| Formula | Space group | Method | Remark | ΔHf [eV/atom] |
|---|---|---|---|---|
| CaS4Zn3 | Amm2, #38 | r2SCAN+D3(BJ) | doubtful: it includes the strain energy of another functional's geometry | -1.23 |